Relaxed structures from a DFT study of interstitial O near the interface of SiO2 on the polar faces of Al0.25Ga0.75N

They can include metastable forms and reference structures, such as a clean host or a free molecule. Learned potentials proposed many of the starting structures, and made any amorphous part.

A periodic cell (Al20Ga59H6N75O74Si33), relaxed in r2SCAN:
267
Lattice="11.4786 0 0 -0.4415 11.4701 0 0.8757 -0.6175 24.9292" pbc="T T T"
N 2.306 8.841 0.434
N 8.521 7.21 0.477
N 4.639 11.072 0.593
N 9.441 4.156 0.672
N 3.264 5.706 0.681
N 0.15 6.45 0.702
N 5.446 7.934 0.682
N 10.774 9.589 0.847
N 7.801 10.341 0.846
N 1.9 0.422 0.871
N 10.393 1.145 0.938
N 7.254 1.9 0.866
N 4.202 2.718 0.942
N 1.067 3.386 0.851
N 6.402 4.92 1.203
Ga 1.922 7.02 1.242
Ga 10.318 7.742 1.235
Ga 4.108 9.3 1.205
Ga 3.767 0.865 1.309
Ga 11.194 4.694 1.336
Ga 8.197 5.471 1.327
Ga 7.229 8.525 1.314
Al 1.074 10.071 1.29
Ga 6.809 0.084 1.361
Ga 9.035 2.405 1.419
Ga 2.82 3.981 1.422
Al 4.99 6.191 1.372
Al 9.5 10.869 1.448
Al 0.613 1.66 1.471
Ga 5.96 3.109 1.583
N 1.976 7.022 3.246
N 10.289 7.739 3.216
N 4.117 9.243 3.216
N 1.118 9.995 3.204
N 6.792 0.097 3.311
N 3.741 0.87 3.285
N 0.644 1.652 3.331
N 11.191 4.694 3.285
N 8.088 5.467 3.298
N 4.98 6.254 3.305
N 7.172 8.493 3.264
N 9.46 10.806 3.319
N 8.991 2.415 3.362
N 2.829 4.003 3.361
N 5.928 3.19 3.479
Ga 1.968 0.337 3.884
Ga 10.343 1.133 3.943
Al 6.323 5.001 3.903
Al 3.263 5.763 3.919
Ga 0.176 6.492 3.873
Ga 8.536 7.247 3.922
Al 5.427 8.002 3.874
Al 2.396 8.765 3.879
Ga 10.801 9.514 3.872
Ga 7.676 10.281 3.927
Ga 4.586 11.032 3.92
Ga 7.237 1.87 4.006
Ga 4.131 2.66 3.972
Ga 1.053 3.445 3.953
Ga 9.423 4.213 3.957
N 1.956 0.349 5.83
N 6.339 4.99 5.814
N 3.238 5.764 5.823
N 5.43 8.043 5.789
N 2.419 8.747 5.811
N 10.792 9.523 5.82
N 10.337 1.121 5.876
N 7.214 1.843 5.933
N 4.125 2.659 5.907
N 1.01 3.454 5.885
N 9.463 4.22 5.897
N 0.198 6.46 5.853
N 8.541 7.263 5.869
N 7.639 10.32 5.884
N 4.614 11.019 5.889
Al 1.938 6.994 6.428
Al 6.78 0.093 6.499
Ga 3.715 0.848 6.491
Ga 0.635 1.631 6.482
Ga 9.003 2.404 6.479
Ga 5.915 3.203 6.49
Ga 2.792 3.97 6.47
Al 11.202 4.707 6.468
Ga 8.092 5.474 6.521
Ga 5.023 6.259 6.501
Ga 10.323 7.754 6.472
Ga 7.189 8.518 6.51
Al 4.155 9.266 6.457
Ga 1.074 10.041 6.462
Ga 9.448 10.789 6.459
N 1.942 6.97 8.33
N 6.775 0.112 8.394
N 3.688 0.892 8.445
N 0.668 1.585 8.427
N 8.996 2.391 8.395
N 5.882 3.236 8.449
N 2.824 3.928 8.404
N 11.202 4.677 8.352
N 10.297 7.78 8.419
N 4.193 9.24 8.373
N 1.084 10.104 8.429
N 9.457 10.774 8.397
N 8.052 5.452 8.477
N 5.075 6.255 8.502
N 7.149 8.489 8.475
Al 4.133 2.684 8.947
Ga 2.395 8.767 8.924
Ga 10.329 1.109 8.988
Ga 7.222 1.917 9.032
Ga 9.433 4.175 9.029
Ga 3.289 5.695 9.038
Ga 0.136 6.472 8.957
Ga 7.676 10.289 9.013
Ga 4.575 11.049 9.038
Al 1.974 0.377 9.061
Ga 1.048 3.398 9.05
Al 6.335 4.959 9.138
Ga 8.532 7.247 9.111
Ga 10.797 9.545 9.087
Al 5.436 8.015 9.156
N 4.101 2.734 10.784
N 10.318 1.124 10.892
N 9.449 4.108 10.94
N 0.171 6.494 10.882
N 2.377 8.692 10.858
N 7.71 10.296 10.931
N 2.007 0.396 11.012
N 7.268 1.92 10.985
N 1.008 3.314 10.996
N 3.218 5.728 11.026
N 4.546 11.028 11.026
N 6.33 4.937 11.1
N 8.554 7.247 11.054
N 10.846 9.583 11.088
Al 1.893 6.96 11.198
N 5.358 8.083 11.151
Ga 6.808 0.117 11.528
Ga 3.821 1.01 11.525
Ga 11.213 4.677 11.532
Ga 9.45 10.835 11.546
Al 0.566 1.544 11.577
Al 9.035 2.374 11.567
Ga 5.833 3.087 11.581
Ga 1.197 10.057 11.59
Ga 2.765 3.897 11.66
Ga 8.174 5.411 11.666
Ga 7.234 8.542 11.689
Al 3.959 9.34 11.658
Ga 4.99 6.218 11.804
Ga 10.347 7.746 11.755
O 5.067 1.956 13.03
O 2.666 9.756 13.105
O 11.725 0.959 13.196
H 2.818 3.787 13.178
O 6.955 -0.064 13.299
O 9.316 2.13 13.26
O 11.393 5.133 13.275
H 10.549 7.858 13.269
O 8.694 5.247 13.385
O 7.54 8.909 13.459
O 4.999 6.025 13.631
O 9.099 11.033 13.748
Si 10.304 1.079 13.969
Si 7.514 10.404 14.042
Si 10.083 5.229 14.195
Si 5.196 2.251 14.642
O 3.265 7.682 14.588
Si 2.996 9.265 14.668
O 6.374 3.392 14.764
O 4.393 10.022 14.893
Si 4.135 6.348 14.952
O 3.722 2.698 15.139
O 10.147 3.996 15.233
O 2.993 5.219 15.231
O 10.089 6.545 15.179
O 10.622 1.451 15.509
O 5.599 0.995 15.565
O 6.924 10.461 15.56
O 1.146 3.231 15.684
Si 2.683 3.738 15.811
O 1.869 9.521 15.798
Si 5.374 10.892 15.841
O 7.738 5.575 15.885
Si 11.061 2.948 16.02
Si 7.109 4.06 16.059
O 5.026 6.584 16.329
Si 8.93 6.654 16.282
O 8.603 8.248 16.512
O 10.891 9.63 16.625
O 8.121 2.997 16.74
O 5.906 4.264 17.133
Si 0.94 9.355 17.135
Si 9.443 9.377 17.336
O 4.887 10.52 17.328
O 2.975 3.774 17.378
O 10.611 3.057 17.586
O 8.59 10.734 17.621
Si 5.57 5.761 17.656
O 9.45 6.163 17.74
O 1.042 7.89 17.869
Si 9.053 2.956 18.077
O 1.413 10.485 18.215
O 6.901 6.272 18.484
Si 3.118 4.597 18.738
O 4.371 5.63 18.723
O 9.844 8.889 18.833
Si 8.444 0.028 18.95
O 8.865 1.577 18.877
Si 8.41 5.77 18.92
Si 4.904 10.997 18.871
O 4.442 0.872 19.029
O 1.81 5.521 18.961
O 8.553 4.154 19.069
O 6.865 -0.057 19.153
Si 1.359 7.047 19.246
Si 1.65 -0.399 19.725
O 3.38 3.41 19.792
O 4.422 9.723 19.769
O 2.04 1.163 19.868
Si 3.527 1.818 19.999
O 2.572 7.818 19.979
O 11.155 10.856 20.148
O 11.556 6.873 20.242
Si 9.921 9.825 20.167
O 8.887 6.48 20.286
O 8.618 10.759 20.258
Si 3.242 9.102 20.7
O 2.122 10.272 20.794
Si 10.177 7.116 21.04
O 10.034 8.709 21.307
O 4.235 1.764 21.44
O 5.728 -0.354 22.071
O 3.617 8.629 22.216
Si 5.183 1.077 22.516
O 10.119 6.468 22.555
O 5.213 4.175 22.855
O 6.418 1.896 23.179
Ga 6.925 3.661 23.24
O 6.144 8.639 23.178
O 11.432 4.303 23.259
O 2.717 4.73 23.32
O 7.454 6.323 23.296
O 1.52 7.337 23.256
O 10.21 1.91 23.372
O 8.717 4.024 23.372
O 1.573 0.9 23.501
O 4.728 6.576 23.533
Si 2.687 8.386 23.542
Ga 6.026 10.372 23.535
O 8.205 -0.538 23.564
O 8.774 8.376 23.567
O 10.354 10.381 23.61
O 4.145 0.662 23.749
Ga 1.159 5.586 23.672
Si 8.982 6.796 23.662
O 2.018 9.881 23.659
Si 10.183 3.456 23.78
Si 4.21 5.043 23.752
Si 6.183 7.223 23.829
Ga 11.31 0.614 23.888
Si 2.728 -0.046 24.043
Si 8.882 9.898 24.003
H 8.088 1.273 24.77
H 1.969 2.755 24.754
H 11.592 9.062 24.754
H 5.183 2.143 24.858
O 6.543 4.498 24.882

A periodic cell (Al20Ga59H6N75O74Si33), relaxed in r2SCAN:
267
Lattice="11.4786 0 0 -0.4415 11.4701 0 0.8757 -0.6175 24.9292" pbc="T T T"
O 9.482 7.385 0.06
N 8.095 7.036 0.336
N 2.34 8.838 0.483
N 4.658 11.066 0.609
N 9.429 4.169 0.704
N 6.216 4.834 0.749
N 3.336 5.666 0.739
N 5.372 7.89 0.664
N 0.342 6.41 0.808
N 7.821 10.263 0.833
N 1.932 0.437 0.876
N 10.386 1.116 0.937
N 7.259 1.886 0.873
N 1.044 3.378 0.872
N 10.883 9.645 0.913
N 4.145 2.672 0.966
Ga 4.118 9.301 1.226
Ga 6.84 0.062 1.349
Ga 3.781 0.84 1.341
Ga 7.991 5.32 1.265
Ga 2.056 7.017 1.322
Ga 7.152 8.5 1.288
Al 1.151 10.108 1.32
Ga 9.046 2.389 1.414
Ga 11.19 4.703 1.381
Al 5.035 6.134 1.385
Ga 10.661 7.799 1.388
Al 9.519 10.833 1.445
Al 0.611 1.641 1.464
Ga 5.917 3.124 1.51
Ga 2.799 3.946 1.453
N 8.065 5.441 3.246
N 7.186 8.47 3.247
N 4.151 9.223 3.236
N 1.158 9.99 3.239
N 6.817 0.078 3.304
N 3.764 0.85 3.311
N 0.654 1.634 3.332
N 11.202 4.686 3.324
N 5.042 6.205 3.289
N 2.035 7.014 3.31
N 10.346 7.729 3.285
N 9.476 10.786 3.324
N 9.007 2.403 3.36
N 5.942 3.194 3.423
N 2.837 3.987 3.386
Ga 1.987 0.334 3.907
Ga 10.352 1.117 3.943
Ga 9.422 4.205 3.943
Al 6.351 4.965 3.934
Al 3.305 5.736 3.94
Ga 0.228 6.464 3.925
Ga 8.551 7.219 3.883
Al 5.456 7.976 3.879
Al 2.432 8.763 3.919
Ga 10.833 9.529 3.908
Ga 7.695 10.26 3.923
Ga 4.616 11.015 3.931
Ga 7.245 1.863 3.977
Ga 4.155 2.648 3.968
Ga 1.06 3.421 3.969
N 1.971 0.342 5.848
N 6.359 4.969 5.828
N 3.269 5.75 5.838
N 8.56 7.245 5.844
N 5.448 8.021 5.792
N 2.442 8.74 5.841
N 10.813 9.519 5.846
N 10.349 1.11 5.879
N 7.223 1.832 5.913
N 4.147 2.646 5.905
N 1.024 3.438 5.899
N 9.472 4.212 5.889
N 0.226 6.447 5.886
N 7.655 10.303 5.883
N 4.634 11.005 5.899
Al 1.966 6.983 6.447
Al 6.799 0.082 6.497
Ga 3.734 0.837 6.497
Ga 0.645 1.619 6.495
Ga 9.011 2.394 6.47
Ga 5.932 3.182 6.501
Ga 2.81 3.953 6.474
Al 11.215 4.692 6.474
Ga 8.112 5.465 6.526
Ga 5.046 6.243 6.52
Ga 10.337 7.743 6.474
Ga 7.211 8.501 6.506
Al 4.179 9.253 6.472
Ga 1.096 10.035 6.486
Ga 9.46 10.781 6.469
N 1.959 6.962 8.345
N 6.79 0.104 8.393
N 3.7 0.884 8.449
N 0.676 1.574 8.437
N 9.003 2.381 8.389
N 2.835 3.916 8.407
N 11.211 4.667 8.356
N 10.307 7.771 8.422
N 4.209 9.231 8.384
N 1.1 10.096 8.448
N 9.467 10.766 8.405
N 5.894 3.225 8.453
N 8.063 5.445 8.479
N 5.088 6.245 8.512
N 7.164 8.478 8.473
Ga 2.411 8.759 8.941
Ga 10.336 1.102 8.994
Ga 7.234 1.907 9.036
Al 4.143 2.674 8.951
Ga 9.443 4.163 9.026
Ga 3.299 5.682 9.045
Ga 0.147 6.463 8.959
Ga 7.686 10.279 9.018
Ga 4.588 11.044 9.043
Al 1.986 0.371 9.076
Ga 1.057 3.388 9.055
Al 6.346 4.949 9.141
Ga 8.545 7.241 9.118
Ga 10.809 9.538 9.095
Al 5.452 8.007 9.164
N 4.104 2.729 10.782
N 10.319 1.119 10.897
N 9.453 4.1 10.934
N 0.178 6.488 10.884
N 2.386 8.685 10.876
N 7.716 10.287 10.936
N 2.013 0.397 11.023
N 7.271 1.914 10.989
N 1.01 3.306 10.999
N 3.221 5.719 11.025
N 4.553 11.025 11.027
N 6.331 4.93 11.1
N 8.562 7.243 11.06
N 10.854 9.581 11.094
Al 1.899 6.953 11.208
N 5.366 8.078 11.156
Ga 6.813 0.109 11.531
Ga 3.827 1.007 11.544
Ga 11.216 4.67 11.528
Al 0.568 1.538 11.588
Al 9.037 2.37 11.57
Ga 5.833 3.079 11.579
Ga 1.205 10.058 11.609
Ga 9.456 10.829 11.551
Ga 2.769 3.889 11.659
Ga 8.176 5.403 11.655
Ga 7.241 8.536 11.701
Al 3.968 9.341 11.659
Ga 4.988 6.212 11.8
Ga 10.359 7.742 11.757
O 5.032 1.928 13.021
O 2.644 9.809 13.105
O 11.715 0.95 13.206
H 2.816 3.781 13.176
O 6.947 -0.068 13.303
O 9.31 2.127 13.263
O 11.38 5.122 13.273
H 10.571 7.86 13.269
O 8.675 5.206 13.371
O 7.53 8.906 13.473
O 4.951 6.021 13.624
O 9.087 11.029 13.763
Si 10.291 1.075 13.978
Si 7.5 10.402 14.057
Si 10.064 5.223 14.183
O 3.176 7.68 14.514
Si 5.158 2.243 14.629
O 6.339 3.385 14.716
Si 2.969 9.274 14.655
Si 4.057 6.361 14.92
O 4.398 9.973 14.879
O 3.688 2.704 15.127
O 10.047 6.566 15.126
O 10.125 4.012 15.243
O 2.933 5.22 15.221
O 5.552 0.982 15.546
O 10.592 1.455 15.518
O 6.896 10.466 15.571
O 1.109 3.221 15.693
Si 2.644 3.735 15.807
O 7.672 5.628 15.81
O 1.883 9.55 15.818
Si 5.338 10.881 15.837
Si 11.022 2.952 16.032
Si 7.054 4.108 15.997
Si 8.883 6.689 16.222
O 4.928 6.645 16.296
O 8.609 8.291 16.484
O 10.9 9.672 16.6
O 8.064 3.064 16.709
O 5.823 4.313 17.039
Si 0.936 9.386 17.143
Si 9.453 9.417 17.311
O 4.815 10.53 17.317
O 2.939 3.766 17.374
O 10.548 3.065 17.59
Si 5.486 5.797 17.596
O 8.602 10.775 17.593
O 9.387 6.156 17.665
O 1.017 7.907 17.85
Si 8.979 2.997 18.057
O 1.398 10.508 18.243
O 6.824 6.312 18.391
Si 3.073 4.6 18.728
O 4.312 5.648 18.687
O 8.755 1.614 18.842
Si 8.324 5.809 18.839
O 9.869 8.947 18.811
Si 8.421 0.044 18.921
O 1.754 5.514 18.944
Si 4.875 10.98 18.87
O 8.48 4.2 19.044
O 6.854 -0.138 19.122
O 4.459 0.88 19.071
Si 1.296 7.042 19.224
Si 1.655 -0.378 19.763
O 3.365 3.429 19.792
O 4.377 9.707 19.761
O 2.089 1.168 19.956
Si 3.573 1.847 20.049
O 2.505 7.803 19.974
O 8.762 6.617 20.149
O 11.464 6.869 20.181
Si 9.921 9.866 20.158
O 8.624 10.809 20.233
O 11.154 10.9 20.181
Si 3.2 9.075 20.69
O 2.096 10.252 20.821
Si 10.07 7.137 20.951
O 10 8.727 21.285
O 4.364 1.887 21.453
O 5.793 -0.266 22.079
O 3.598 8.587 22.185
O 9.884 6.377 22.384
Si 5.256 1.159 22.564
O 5.311 4.156 23.238
O 7.192 6.237 23.208
O 5.993 8.652 23.209
O 6.466 1.923 23.339
O 11.45 4.341 23.297
O 1.54 7.319 23.321
O 10.227 1.929 23.409
O 8.759 4.106 23.404
O 2.702 4.637 23.402
O 1.547 0.84 23.513
Si 8.755 6.678 23.496
O 8.615 8.288 23.499
Ga 6.027 10.398 23.539
O 4.544 6.588 23.554
Si 2.736 8.349 23.559
O 10.351 10.298 23.628
O 7.784 10.871 23.579
O 4.138 0.694 23.714
Ga 6.99 3.695 23.723
O 2.102 9.859 23.687
Si 10.211 3.483 23.809
Ga 1.179 5.588 23.773
Si 6.024 7.221 23.813
Ga 11.276 0.56 23.885
Si 4.159 5.025 23.869
Si 2.752 -0.053 24.04
Si 8.875 9.787 23.981
H 8.101 1.248 24.776
H 1.952 2.773 24.776
H 11.667 9.009 24.821
H 5.094 2.093 24.88

A periodic cell (Al20Ga59H6N75O74Si33), relaxed in r2SCAN:
267
Lattice="11.4786 0 0 -0.4415 11.4701 0 0.8757 -0.6175 24.9292" pbc="T T T"
N 8.41 7.147 0.43
N 2.292 8.826 0.407
N 4.599 11.091 0.593
N 9.394 4.143 0.697
N 3.279 5.746 0.67
N 0.14 6.434 0.688
N 1.025 3.388 0.845
N 6.241 4.792 0.796
N 10.732 9.545 0.831
N 7.793 10.323 0.846
N 1.857 0.401 0.852
N 10.363 1.126 0.925
N 7.222 1.859 0.884
N 4.112 2.689 0.956
N 5.44 8.041 1.134
Ga 10.255 7.687 1.198
Ga 4.037 9.352 1.219
Ga 3.711 0.853 1.321
Ga 11.144 4.689 1.343
Ga 8.008 5.387 1.261
Ga 1.906 7.025 1.256
Al 1.032 10.048 1.266
Ga 6.782 0.051 1.373
Ga 9.002 2.377 1.42
Ga 2.775 3.988 1.411
Al 5.016 6.111 1.381
Ga 7.304 8.534 1.386
Al 9.483 10.854 1.443
Al 0.582 1.65 1.454
Ga 5.899 3.099 1.544
N 1.97 7.002 3.246
N 10.265 7.703 3.193
N 4.092 9.234 3.241
N 1.094 9.968 3.186
N 6.773 0.064 3.319
N 3.715 0.844 3.29
N 0.622 1.633 3.318
N 11.164 4.679 3.286
N 8.028 5.435 3.255
N 4.995 6.156 3.305
N 7.199 8.482 3.326
N 9.445 10.788 3.315
N 8.969 2.39 3.361
N 5.903 3.167 3.445
N 2.798 3.988 3.35
Al 5.423 7.958 3.834
Ga 1.94 0.312 3.878
Ga 10.325 1.113 3.939
Ga 1.026 3.425 3.945
Ga 9.386 4.197 3.932
Al 6.313 4.945 3.938
Al 3.257 5.73 3.918
Ga 0.161 6.473 3.868
Ga 8.524 7.198 3.923
Al 2.377 8.75 3.884
Ga 10.775 9.483 3.856
Ga 4.565 11.011 3.935
Ga 7.21 1.846 3.99
Ga 4.106 2.642 3.957
Ga 7.67 10.267 3.954
N 1.935 0.327 5.824
N 6.329 4.955 5.833
N 3.225 5.744 5.82
N 0.185 6.441 5.847
N 5.413 8.012 5.769
N 2.399 8.727 5.812
N 10.774 9.498 5.809
N 10.321 1.101 5.873
N 7.193 1.823 5.923
N 4.107 2.639 5.896
N 0.994 3.433 5.878
N 9.443 4.201 5.879
N 8.53 7.227 5.871
N 7.626 10.303 5.903
N 4.598 11.001 5.9
Al 1.924 6.972 6.426
Al 4.143 9.24 6.448
Al 6.765 0.076 6.503
Ga 3.695 0.829 6.487
Ga 0.618 1.612 6.477
Ga 8.984 2.386 6.467
Ga 5.895 3.172 6.499
Ga 2.777 3.949 6.465
Al 11.184 4.687 6.456
Ga 8.081 5.446 6.532
Ga 5.011 6.236 6.5
Ga 10.308 7.732 6.469
Ga 7.172 8.49 6.497
Ga 1.055 10.018 6.457
Ga 9.437 10.769 6.461
N 11.188 4.659 8.342
N 1.931 6.951 8.328
N 6.764 0.097 8.397
N 3.673 0.876 8.443
N 0.654 1.568 8.422
N 8.982 2.374 8.386
N 2.813 3.909 8.4
N 10.283 7.762 8.416
N 4.182 9.22 8.367
N 1.071 10.084 8.425
N 9.447 10.757 8.397
N 5.867 3.215 8.454
N 8.04 5.431 8.484
N 5.064 6.236 8.503
N 7.137 8.47 8.468
Ga 0.122 6.453 8.948
Ga 2.385 8.749 8.92
Ga 10.315 1.093 8.984
Ga 7.212 1.9 9.034
Al 4.119 2.666 8.95
Ga 1.035 3.382 9.044
Ga 9.422 4.155 9.028
Ga 3.278 5.676 9.037
Ga 7.664 10.269 9.008
Ga 4.563 11.03 9.032
Al 1.959 0.358 9.053
Al 6.323 4.941 9.142
Ga 8.519 7.231 9.11
Ga 10.785 9.527 9.084
Al 5.426 7.997 9.154
N 4.091 2.718 10.788
N 10.308 1.111 10.889
N 9.441 4.094 10.94
N 0.159 6.48 10.871
N 2.367 8.677 10.857
N 7.701 10.281 10.928
N 1.995 0.379 11.003
N 7.263 1.908 10.985
N 1 3.3 10.99
N 3.209 5.713 11.026
N 4.538 11.014 11.024
N 6.321 4.924 11.106
N 8.543 7.235 11.053
N 5.35 8.072 11.149
N 10.835 9.57 11.084
Al 1.88 6.944 11.192
Ga 6.801 0.105 11.527
Ga 3.806 0.99 11.505
Ga 11.207 4.664 11.526
Ga 9.441 10.823 11.542
Al 0.558 1.531 11.569
Al 9.028 2.361 11.569
Ga 5.827 3.074 11.587
Ga 1.186 10.041 11.582
Ga 2.755 3.883 11.664
Ga 8.169 5.399 11.668
Ga 10.338 7.731 11.748
Ga 7.226 8.531 11.693
Al 3.95 9.326 11.659
Ga 4.98 6.209 11.805
O 5.09 1.978 13.041
O 2.679 9.745 13.105
O 11.727 0.949 13.189
H 2.804 3.778 13.183
O 6.959 -0.07 13.298
O 9.32 2.127 13.262
O 11.411 5.133 13.263
H 10.55 7.85 13.26
O 8.713 5.248 13.382
O 7.54 8.906 13.462
O 4.991 6.05 13.635
O 9.102 11.03 13.754
Si 10.31 1.077 13.97
Si 7.517 10.401 14.046
Si 10.105 5.236 14.189
Si 5.229 2.281 14.647
O 3.281 7.711 14.643
Si 3.013 9.295 14.68
O 6.404 3.426 14.766
O 4.402 10.069 14.894
Si 4.151 6.371 14.972
O 3.756 2.723 15.153
O 10.179 4.007 15.231
O 10.116 6.56 15.162
O 3.012 5.239 15.259
O 10.645 1.46 15.504
O 5.646 1.031 15.57
O 6.932 10.466 15.567
O 1.178 3.237 15.693
Si 2.712 3.752 15.831
O 1.894 9.586 15.809
Si 5.389 10.925 15.847
O 7.768 5.602 15.885
Si 11.09 2.955 16.017
Si 7.143 4.085 16.061
O 5.062 6.601 16.336
Si 8.967 6.678 16.274
O 8.649 8.274 16.513
O 10.92 9.681 16.627
O 8.156 3.021 16.739
O 5.945 4.284 17.142
Si 0.968 9.427 17.146
Si 9.478 9.41 17.34
O 4.888 10.573 17.335
O 3.006 3.781 17.4
O 10.647 3.066 17.583
O 8.61 10.757 17.622
Si 5.612 5.781 17.662
O 9.493 6.183 17.725
O 1.087 7.966 17.885
Si 9.089 2.978 18.077
O 1.423 10.574 18.222
O 6.944 6.297 18.486
Si 3.15 4.63 18.745
O 4.412 5.652 18.73
O 9.895 8.935 18.838
Si 5.367 -0.418 18.878
O 8.899 1.6 18.879
O 1.846 5.569 18.938
Si 8.459 5.795 18.912
Si 8.47 0.055 18.951
O 6.892 -0.023 19.149
O 4.476 0.931 19.065
O 8.601 4.182 19.065
Si 1.407 7.096 19.243
Si 1.668 -0.333 19.745
O 3.399 3.467 19.83
O 4.442 9.781 19.781
O 2.103 1.21 19.958
O 2.636 7.842 19.976
Si 3.591 1.88 20.06
O 11.614 6.927 20.25
Si 9.954 9.866 20.175
O 11.168 10.926 20.162
O 8.952 6.529 20.255
O 8.635 10.78 20.26
Si 3.257 9.149 20.694
O 2.114 10.286 20.793
Si 10.226 7.154 21.036
O 10.068 8.746 21.315
O 4.377 1.883 21.47
O 5.753 -0.311 22.089
O 3.62 8.709 22.22
O 10.155 6.491 22.543
Si 5.238 1.121 22.581
O 7.448 6.293 22.78
O 4.595 6.46 23.111
O 1.575 7.275 23.207
O 5.356 4.087 23.313
O 11.448 4.266 23.271
Si 6.093 7.051 23.301
O 6.018 8.594 23.288
O 6.466 1.851 23.363
O 10.142 1.915 23.396
O 8.755 4.149 23.431
O 2.708 4.586 23.36
O 1.507 0.871 23.487
Si 2.674 8.386 23.517
Si 8.893 6.707 23.55
O 8.664 8.303 23.563
O 10.307 10.336 23.603
Ga 5.984 10.361 23.554
O 7.73 10.86 23.561
O 4.091 0.657 23.708
Ga 1.18 5.543 23.665
O 1.956 9.856 23.658
Si 10.186 3.461 23.816
Ga 7.023 3.603 23.789
Si 4.171 5.015 23.785
Ga 11.239 0.585 23.875
Si 2.683 -0.059 24.019
Si 8.844 9.823 23.999
H 1.928 2.768 24.749
H 11.545 9.036 24.741
H 8.053 1.21 24.788
H 5.088 2.109 24.873
O 6.422 6.567 24.875
